1. hexagonal close-packed technetium: r²SCAN energy of formation 0.0 eV per atom
2. tetragonal Rb$_2$MgCl$_4$ (I4/mmm): TDDFT on the F centre (PBE0, in an embedded cluster) mean energy of the F centre's absorption band by TDDFT 2.67 eV, photon energy of the lowest part of the F centre's band by TDDFT 2.481 eV, splitting of the F centre's band by TDDFT 0.29 eV
3. tetragonal Zn$_2$SiSe$_4$ (I$\bar{4}$2m), Va$_{Zn}^{×}$, under zinc-rich conditions: r²SCAN defect formation energy 3.5 eV
4. 2H-silver ferrite (P6$_3$/mmc): r²SCAN+U net moment 0.0 μB per atom
5. rhombohedral ScAlO$_3$ (scandium aluminate) (R$\bar{3}$): HSE06 calculated least direct gap 6.47 eV
6. monoclinic Rb$_{16}$K$_7$CuRh$_8$Cl$_{48}$ (Cm): PBEsol density 2.80 g/cm³, energy above competing phases 11 meV/atom
7. rhombohedral CdAlSbTe (R3m): HSE06 with spin-orbit coupling where it matters, averaged at 300 K, over all directions mean hole mass in HSE06 0.33 mₑ
8. La3SnO6 (R-3), Sr on La's site: r²SCAN, against HSE06's band edges defect's donor level, below the conduction-band bottom 1.63 eV, defect's acceptor level, above the valence-band top 1.67 eV, defect's deepest level, from the nearer band edge 1.63 eV